Task: estimate the r2SCAN meta-GGA result for cubic InNb₆Sb(221) surface (Pm3̄, no. 200).
Answer: work function 3.88 eV

Task: estimate the r2SCAN+rVV10 result for the (130) surface of Zr3Ag4Zn2 (Cccm).
Answer: work function 4.78 eV